First-principles data

With hybrid DFT (HSE06), we obtain for a neutral Te-site vacancy (V_{Te}) (site 3 of 3) in a sheet of Bi2Te3 (30-atom cell) a calculated largest eigenvalue gap in the neighborhood of the Fermi level of 1.081 eV and a calculated HOMO-LUMO gap of 1.081 eV.
With DFT (r2SCAN), we obtain for the (11-20) surface of AsI6MnTl in P312, No. 149 (3.7 Å film) a magnetization M of 0.56 Bohr magnetons per atom.
With DFT (r2SCAN), we obtain for N4Sc3Zr in Cmmm, No. 65 an a of 6.390 Å, a lattice parameter b of 9.030 Å and a cell length c of 3.197 Å.
Calculations on Mg2Se2Te3Zn3 in R3m, No. 160 with r2SCAN+D3(BJ)-ATM yield a calculated direct band gap of 1.175 eV.
Calculations on TiPd4Ni3Ge4 in P-42m with DFT (r2SCAN) (remark: without LO-TO splitting) yield an ω_max(Γ) of 302 cm^-1.
Calculations on Sn replacing Mg (Sn_{Mg}) in zincblende MgSe (1 in 27) with optB88-vdW (remark: doubtful: it includes the strain energy of another functional's geometry) yield a substitution energy E_sub of 2.79 eV.
Calculations on Hf3Zn2Pb in P4/mmm with DFT (LDA) yield an electronic DOS in a window of about ±0.4 eV centered on the Fermi energy of 0.708 states/eV per atom.
With DFT-PBEsol, we obtain for the (100) surface of Al2Cu2Zn in Pmmn, No. 59 (6.1 Å film) an electronic DOS in a window of about ±0.2 eV centered on the Fermi energy of 0.362 states/eV per atom.
Calculations on CdHgTe4Zn2 in I-4, No. 82 with DFT (LDA) yield a polycrystalline transverse sound velocity of 1.648 km/s and a θD^el of 176.5 K.
With DFT-PBEsol, we obtain for a (100) slab of GeMgMn (about 8 Å thick, with Zn for the outermost Mg) an electronic DOS in a window of about ±0.2 eV centered on the Fermi energy of 0.549 states/eV per atom, a spin polarization near the Fermi level of -8.23 % and a highest spin magnetic moment among all atomic sites of 2.966 Bohr magnetons.
Calculations on Ag replacing Au (Ag_{Au}) (5-fold site) in As4Au3Ba2Cu in C222, No. 21 (1 in 9) with vdW-DF-cx (remark: doubtful: it includes the strain energy of another functional's geometry) yield a substitution energy E_sub of 0.23 eV.
Calculations on the neutral H interstitial (H_{i}) in AlF6MnTl in P312, No. 149 (27-atom cell) with PBEsol+DMFT yield a maximum long-time d-shell magnetic moment in the paramagnetic phase of 4.919 Bohr magnetons and a highest instantaneous on-site magnetic moment of the d electrons of 4.926 Bohr magnetons.
With hybrid DFT (HSE06), we obtain for the (110) surface of MgNi2Ga in P4/mmm (4.1 Å film) a calculated bandgap energy of 0.00 eV.
With HSEsol, we obtain for the (100) surface of Mo2Nb3W in Cmmm, No. 65 (9.0 Å film) (remark: doubtful: it includes the strain energy of another functional's geometry) a surface formation energy of 3.06 J m⁻².
With hybrid DFT (HSE06), we obtain for a neutral N-site vacancy (V_{N}) in Hf2N in Pnnm, No. 58 (24-atom cell, N-rich) (remark: doubtful: it includes the strain energy of another functional's geometry) a formation energy E_f of 3.71 eV.
With r2SCAN+rVV10, we obtain for Pb replacing Ga (Pb_{Ga}) in GaSbSn2 in I-42d, No. 122 (1 in 8) an electronic DOS in a window of about ±0.4 eV centered on the Fermi energy of 0.198 states/eV per atom.
Calculations on the neutral Hf self-interstitial (Hf_{i}) in Hf3N8Y5 in R-3m, No. 166 (32-atom cell) with WC yield an electronic DOS in a window of about ±0.4 eV centered on the Fermi energy of 0.231 states/eV per atom.
Calculations on the (110) surface of WSi in P4/nmm (11.2 Å film) with DFT-PBEsol yield a calculated bandgap energy of 0.00 eV.
Calculations on a (010) film of Cs4PtO4 (about 13 Å thick (on the ordered crystal's own axes), with Se for the outermost O) with DFT-PBEsol yield an electron work function of 3.80 eV.
Calculations on Ta replacing W (Ta_{W}) (next to 9 Al and 3 Cu) in AgAl8CuW2 in P312, No. 149 (1 in 6) with r2SCAN-L yield an electronic DOS in a window of about ±0.4 eV centered on the Fermi energy of 0.516 states/eV per atom.
Calculations on Ag4Al3GaSe8 in P1 with DFT-PBEsol yield a direction-averaged hole mass mh (harmonic mean) of 0.311 m_0 and a formation energy referenced to the Pna21 phases of AgAlSe2 and AgGaSe2 of 0.654 meV/atom.
Calculations on the (0001) surface of Ti6Bi2N in P-3m1 (14.4 Å film) with DFT (r2SCAN) yield a surface formation energy of 1.52 J m⁻².
With MACE-MPA-0 (machine-learned potential), we obtain for Nb3Ru8TaTi4 in R-3m, No. 166 a heat of formation of -0.50 eV atom⁻¹.
Calculations on the (100) surface of NbTa6 in C2/m, No. 12 (5.1 Å film) with HSE03 (remark: doubtful: it includes the strain energy of another functional's geometry) yield a surface formation energy of 2.77 J m⁻².
With DSH, we obtain for Ge replacing In (Ge_{In}) (next to 1 As and 3 P) in As5Ga4In2P in P3m1, No. 156 (1 in 8) (remark: doubtful) a cell spin magnetic moment of 0.000 Bohr magnetons and a highest spin magnetic moment among all atomic sites of 0.000 Bohr magnetons.
Calculations on GaHRbSb in P3m1, No. 156 with DFT-PBEsol yield a heat of formation of -0.32 eV atom⁻¹.
Calculations on the (001) surface of Pb4SSe2Te in C2/m (21.3 Å film) with DFT-PBEsol yield a surface formation energy of 0.49 J m⁻².
With SevenNet-0 (machine-learned potential), we obtain for Na3S4Ta in I-42m, No. 121 a volume per atom of 28.8 Å3/atom.
With DFT (r2SCAN), we obtain for the (100) surface of HKSn in Ama2, No. 40 (14.0 Å film) an ionization energy of 2.98 eV.
Calculations on the (010) surface of InNOZn in Pmc2_1, No. 26 (5.8 Å film) with r2SCAN+D4 (remark: doubtful: the cells may differ in a second way, such as a distortion that only some of them made, so their differences needn't come from the stated change) yield a calculated direct band gap of 1.055 eV.
Calculations on Al3As6GaIn2 in P3m1, No. 156 with hybrid DFT (HSE06) yield a calculated largest eigenvalue gap in the neighborhood of the Fermi level of 1.244 eV and a calculated HOMO-LUMO gap of 1.244 eV.
With PBEsol+DMFT, we obtain for KP2Rh2 in I4/mmm, No. 139 a maximum long-time d-shell magnetic moment in the paramagnetic phase of 0.041 Bohr magnetons, a highest instantaneous on-site magnetic moment of the d electrons of 1.216 Bohr magnetons and a quasiparticle mass renormalisation of 1.053.